First-principles data

Task: estimate the GGA-PBEsol result for Pt3Au (P4/mmm).
Answer: phonon-limited resistivity at 300 K 11.6 μΩ cm